DFT results

| formula | system | functional | remark | quadrupole coupling C_Q of ¹¹⁵In [MHz] |
|---|---|---|---|---|
| amorphous InGaZnO4 with a low mass density of 4.75 g cm⁻³ | In atom (bonded to 5 O; 3.54 Å from the defect) at an O vacancy (charge +2; the missing O was bonded to 2 In and 1 Zn; nearest metals In at 2.2 Å, Zn at 2.3 Å, In at 2.4 Å, Ga at 3.2 Å and In at 3.5 Å) | LAK on r2SCAN geometries | such values missed their lab check, which had only other elements; a learned potential made the glass; includes a lasting rearrangement of the glass | 349 |
| amorphous In2O3 | In atom (bonded to 5 O; 3.92 Å from the defect) at an O vacancy holding two H (charge +2; as one H on metal and a hydroxyl; the missing O was bonded to 4 In; nearest metals In at 2.0 Å, In at 2.1 Å, In at 2.7 Å, In at 2.8 Å and In at 3.8 Å) | LAK on r2SCAN geometries | such values missed their lab check, which had only other elements; a learned potential made the glass | -250 |
| amorphous multicomponent oxide with In, Ga and Zn cations in a mole ratio of 10:1:1 | In atom (bonded to 6 O at 2.10 to 2.36 Å), quenched, defect-free, sample ID 4 | r2SCAN with semicore states | such values missed their lab check, which had only other elements; a learned potential made the glass | -259 |
| amorphous multicomponent oxide with In, Ga and Zn cations in a mole ratio of 3:1:2 | In atom (bonded to 6 O; 3.87 Å from the defect) at interstitial H (charge -1; as H on metal; nearest metals Ga at 1.7 Å, In at 1.9 Å, Zn at 2.2 Å, Ga at 3.0 Å and In at 3.4 Å) | LAK on r2SCAN geometries | such values missed their lab check, which had only other elements; a learned potential made the glass; the structure isn't a minimum in HSE06; usually not the lowest form at this charge | 176 |